[hybrid DFT (HSE06)] rutile GeO2 in #136, Fe on the Ge site (Fe_{Ge}), charge -1, spin 5/2, about D2h symmetry, nucleus: Ge with 6 O at 1.85 to 1.93 Å, 3.42 Å from the atom with the most spin, mean of 4 alike (remark: the isotropic part lacks core polarization): isotropic ⁷³Ge hyperfine coupling a = -0.68 MHz, axial ⁷³Ge hyperfine coupling b (A∥ = a + 2b) = -0.09 MHz
[PBEsol on HSE06 geometries] zincblende SiGe in #216, Sn on the Ge site adjacent to a vacant Si site (Sn_{Ge}–Vac_{Si}), an ordered alloy, charge 0, spin 1, about C3v symmetry, nucleus: Ge with 4 Si at 2.40 to 2.44 Å, 4.04 Å from the atom with the most spin, mean of 3 alike (remark: the ground state is unsure; probably depends on the cell's size; the isotropic part lacks core polarization): isotropic ⁷³Ge hyperfine coupling a = -2.11 MHz, axial ⁷³Ge hyperfine coupling b (A∥ = a + 2b) = -0.54 MHz
[PBEsol on HSE06 geometries] diamond-cubic Ge in Fd-3m, Al on Ge's site next to S on Ge's site, at the measured lattice, charge 0, spin 1/2, about C3v symmetry, nucleus: Ge with 4 Ge at 2.45 Å, 3.92 Å from the atom with the most spin, mean of 6 alike (remark: the cell is far too small for this state; sensitive to the k-mesh; rough, as it's sensitive to the k-mesh; the isotropic part lacks core polarization): isotropic ⁷³Ge hyperfine coupling a = -17.3 MHz, axial ⁷³Ge hyperfine coupling b (A∥ = a + 2b) = -0.38 MHz
[r2SCAN on HSE06 geometries] beta-Si3N4, Ge on the Si site adjacent to Ge on the Si site (Ge_{Si}–Ge_{Si}), charge -1, spin 1/2, about C1 symmetry, nucleus: Ge with 4 N at 1.81 to 1.83 Å, part of the defect, 3.2 Å from the atom with the most spin (remark: this charge is never the stable one; the isotropic part lacks core polarization): isotropic ⁷³Ge hyperfine coupling a = -0.25 MHz, axial ⁷³Ge hyperfine coupling b (A∥ = a + 2b) = -0.17 MHz
[r2SCAN on HSE06 geometries] diamond (C), Ge on a lattice site adjacent to O on a lattice site (Ge_{C}–O_{C}), charge -1, spin 1/2, about C1 symmetry, nucleus: Ge with 1 O at 1.71 Å and 4 C at 1.81 to 2.24 Å, part of the defect, 2.57 Å from the atom with the most spin (remark: the isotropic part lacks core polarization): isotropic ⁷³Ge hyperfine coupling a = 6.17 MHz, axial ⁷³Ge hyperfine coupling b (A∥ = a + 2b) = 0.41 MHz
[PBEsol on HSE06 geometries] beta-Ga2O3, Ge on the Ga site adjacent to a native O interstitial (Ge_{Ga}–O_{i}), charge 0, spin 1/2, on the Ga site with 4 O at a mean 1.84 Å, about C1 symmetry, nucleus: Ge with 5 O at 1.79 to 1.88 Å, part of the defect, 1.88 Å from the atom with the most spin (remark: this charge is never the stable one; the isotropic part lacks core polarization): isotropic ⁷³Ge hyperfine coupling a = 7.91 MHz, axial ⁷³Ge hyperfine coupling b (A∥ = a + 2b) = -0.36 MHz
[DD-PBE0 on HSE06 geometries] cubic Y2O3, Ge on the Y site adjacent to Si on the Y site (Ge_{Y}–Si_{Y}), charge +1, spin 1/2, on the Y site with 6 O at a mean 2.28 Å and the Y site with 6 O at a mean 2.28 Å, about C1 symmetry, nucleus: Ge with 3 O at 1.82 to 1.89 Å, part of the defect and with the most spin (remark: this charge is never the stable one; the isotropic part lacks core polarization): isotropic ⁷³Ge hyperfine coupling a = -781 MHz, axial ⁷³Ge hyperfine coupling b (A∥ = a + 2b) = -17.2 MHz
[PBEsol on HSE06 geometries] hexagonal La2O3, Ge on the La site adjacent to N on the O site (Ge_{La}–N_{O}), charge +1, spin 1/2, on the O site with 4 La at a mean 2.39 Å, about C1 symmetry, nucleus: Ge with 3 O at 1.78 to 1.82 Å and 1 N at 1.83 Å, part of the defect, 1.83 Å from the atom with the most spin (remark: this charge is never the stable one; the isotropic part lacks core polarization): isotropic ⁷³Ge hyperfine coupling a = 20.6 MHz, axial ⁷³Ge hyperfine coupling b (A∥ = a + 2b) = -0.59 MHz